According to ωB97M-V//ωB97X-D3(BJ), the gas-phase dissociation Zn(tBu)2⁻ → Zn(tBu) + tBu⁻ (remark: not checked against measurements; the ion is at best metastable) has a dissociation energy at 0 K of 2.29 eV. At the ωB97M-V//ωB97X-D3(BJ) level, the gas-phase dissociation Sn(SiH3)3⁺ → Sn(SiH3)2⁺ (rearranged) + SiH3 (remark: not checked against measurements) shows a dissociation energy at 0 K of 2.61 eV.